Computed values

With transition-state theory on r2SCAN+rVV10 (no better than guessing on published processes), we obtain for the initial uptake of HfCl4 after the inhibitor diethyl sulfide (100 Pa; a full layer wherever it stays) on bare Cu(111) surface relative to amorphous HfO2 with 6.7 OH nm⁻² (P_prec = 10 Pa) (remark: this method missed its lab check on sticking probabilities; first steps on ideal surfaces, not a film's selectivity; one patch of a glass that a learned potential made; the limits are for a further step that takes 1 s or no time; this approach missed its lab check on selectivity; uptake on Cu(111) is rough; uptake on HfO2 may be too high) a log10 uptake-rate ratio, Cu(111) over HfO2, at 150 °C (lower bound) of -3.0, a log10 uptake-rate ratio, Cu(111) over HfO2, at 250 °C (lower bound) of -7.5, a log10 uptake-rate ratio, Cu(111) over HfO2, at 350 °C (lower bound) of -7.2, a maximum log10 ratio of uptake rates, Cu(111) over HfO2, at 150 °C (upper bound) of 0.0, a maximum log10 ratio of uptake rates, Cu(111) over HfO2, at 250 °C (upper bound) of 0.0 and a maximum log10 ratio of uptake rates, Cu(111) over HfO2, at 350 °C (upper bound) of 0.0.